{"compound": "bare Cu(100)", "system": "surface Cu atom (bonded to 8 Cu, and to N of the adsorbate; 0.1 Å above the adsorbate-free surface's top heavy atom; one of 4 alike) beside intact adsorbed NO, coverage 0.99 per nm²", "method": "PBEsol ΔSCF on r²SCAN+rVV10 geometries", "binding energy of the Cu 2p3/2 photoemission line (zero at the Fermi level, calibrated using one measured line) [eV]": 932.68, "XPS chemical shift of Cu 2p3/2 from the substrate component [eV]": -0.13}